Simulation summary

| compound | system | theory | remark | result |
|---|---|---|---|---|
| vacuum-separated ZrO2 (110) slab containing 2 cation planes and constructed from the nonpolar orthorhombic structure (space group Pbcn) | indices defined for lattice constants 5.0, 5.6, 5.2 Å, nothing adsorbed, not allowed to lower its symmetry | one-shot HSE06 on r2SCAN+rVV10 orbitals and geometries | not checked against measurements; the Pbcn crystal isn't quite a minimum; keeps its phase only while its symmetry is held; the k-mesh can miss a band edge | electron affinity (from the bulk band edge, mean of both faces) 1.10 eV |
| a free-standing (101) film of 6 cation layers cut from rutile (P42/mnm) GeO2 | at +2% biaxial strain, bare | one-shot HSE06 on r2SCAN+rVV10 orbitals and geometries | not checked against measurements; the k-mesh can miss a band edge | electron affinity (from the bulk band edge, mean of both faces) 6.11 eV |
| unsupported 8-cation-layer (101) slab cleaved from ferroelectric o-Hf0.5Zr0.5O2 (Pca21) | polar c axis, layer-by-layer Hf/Zr ordering, no adsorbates | HSE06 on r2SCAN+rVV10 geometries | not checked against measurements; the k-mesh can miss a band edge | electron affinity (from the bulk band edge, polarization's positive face) 0.60 eV; electron affinity (from the bulk band edge, polarization's negative face) 2.86 eV |
| β-Ga2O3 film (C2/m phase, (-201) orientation, free-standing, 6 cation layers) | 2×1 slab supercell, top and bottom each binding 1 NH3 per 45 Å² cell, (hkl) in the 12.2 × 3.0 × 5.8 Å setting | one-shot HSE06 on r2SCAN+rVV10 orbitals and geometries | not checked against measurements; sensitive to the arrangement of H; the k-mesh can miss a band edge | electron affinity (from the bulk band edge, face with the higher vacuum level) 2.14 eV; electron affinity (from the bulk band edge, face with the lower vacuum level) 2.09 eV |